DFT results

r2SCAN meta-GGA predicts that Dy2InGe2 (P4/mbm) has a spectral position of the reflectivity minimum of 530 nm and a reflectivity at the dip of 50 %. r2SCAN meta-GGA predicts that Cu2BS3 (Cc) has a spectral position of the reflectivity minimum of 660 nm and a reflectivity at the dip of 6 %.